DFT results

Within HSE03, a neutral Y self-interstitial (Y_i) in Chevrel-phase YMo6S8 (30-atom cell) (remark: doubtful: the average over energy may be far from the value at the Fermi level itself, and can even change the other way) is found to have a DOS near EF (about ±0.4 eV) of 0.153 states/eV per atom.

In7P6As (R3m) was studied in r2SCAN+rVV10, where its formation energy per atom equals -0.3 eV/atom.